Computed values

Compound, Symmetry, System, Method, Remark, Result
VPdGa2, P4/mmm, on the lattice of VNiGa2, DFT (PBEsol), -, "density of states within about 0.2 eV of the Fermi level 0.517 states/eV per atom; mean Fermi velocity 3.843 10⁵ m/s; Drude plasma energy (mean over directions) 4.539 eV; Drude plasma energy (in the basal plane) 4.109 eV; Drude plasma energy (along c) 5.294 eV; resistivity times mean free path, ρλ (mean over directions) 11.16 10⁻¹⁶ Ω m²"
intermetallic Sc2PdAuAg2, Amm2, -, DFT (r2SCAN), -, calculated band gap 0.00 eV
intermetallic CdYAl, P6_3/mmc, -, MACE-MPA-0 (machine-learned potential), -, elastic constant C44 43.96 GPa; Poisson's ratio (Hill average) 0.186; longitudinal speed of sound in a polycrystal 4.573 km/s; transverse speed of sound in a polycrystal 2.840 km/s; elastic Debye temperature 328.1 K
Mo2PtS6, C2/m, -, rVV10, -, lowest optical phonon at the zone centre (negative if imaginary) 88.04 cm⁻¹
Rb2Na2HgAs2 (rubidium sodium mercury arsenide), R-3m, using the K2Na2HgAs2 cell parameters, hybrid DFT (HSE06), -, mean distance to the nearest neighbour 2.913 Å; mean distance from the Rb site to its 10 nearest neighbours 3.582 Å
ordered Ba0.25Sr0.75O, Pm-3m, -2% (001) biaxial strain, SevenNet-0 (machine-learned potential), -, lowest optical phonon at the zone centre (negative if imaginary) 52.98 cm⁻¹
MgCd5S2Te4, P3m1, at 3 GPa, r2SCAN+D3(BJ)-ATM, -, volume 29.3 Å³ per atom
TaNb5C3 (tantalum niobium carbide), Cm, -, DFT (PBEsol), -, bulk modulus 261 GPa
ordered Cs0.5K0.5SbS0.5TeSe0.5, P1, -, hybrid DFT (HSE06), -, density 3.949 g/cm³; mean distance to the nearest neighbour 2.787 Å; lattice constant a 6.956 Å; lattice constant b 7.101 Å; lattice constant c 7.459 Å; mean distance from K to its 5 nearest neighbours 3.512 Å
ordered WS1.25Se0.75, P3m1, -, GFN1-xTB (tight binding), doubtful: it relaxed to a cell whose proportions differ from the given one's by over 8%, volume 17.6 Å³ per atom
L12 Pd3Cr, -, -, DFT (r2SCAN), not the ground state, density of states within about 0.2 eV of the Fermi level 1.368 states/eV per atom; mean Fermi velocity 2.725 10⁵ m/s; spin polarisation near the Fermi level 50.97 %; largest spin moment on one atom 3.445 μB
SrCu3O4, Cmmm, -, hybrid DFT (HSE06), doubtful, calculated band gap 2.66 eV
SnPb4S4Se, R3m, -, SevenNet-l3i5 (machine-learned potential), without LO-TO splitting, top optical phonon 227 cm⁻¹
intermetallic LaPd, Cmcm, -, AM05, -, volume 24.6 Å³ per atom
intermetallic Ag6In, C2/m, using the Ag6Al cell parameters, DFT (LDA), -, density of states within about 0.2 eV of the Fermi level 0.275 states/eV per atom
Ga7P3As2Sb2, R3m, shear strain of +3.6% between the [11-20] and [0001] directions, DFT (PBEsol), -, lowest optical phonon at the zone centre (negative if imaginary) 30.58 cm⁻¹